Simulation summary

An O atom (bonded to 2 In, 1 Ga and 1 Zn; 3.43 Å from the defect) at an O vacancy holding two H (charge 0; as two H on metals; the missing O was bonded to 1 In, 1 Ga and 2 Zn; nearest metals Ga at 1.9 Å, Zn at 2.1 Å, Zn at 3.1 Å, In at 3.3 Å and In at 3.4 Å) in non-crystalline InGaZnO4 formed by cooling at 270 kelvin per picosecond was studied in LAK on r2SCAN geometries (remark: such values missed their lab check; a learned potential made the glass; includes a lasting rearrangement of the glass), where its ¹⁷O quadrupolar coupling constant C_Q equals 2.80 MHz.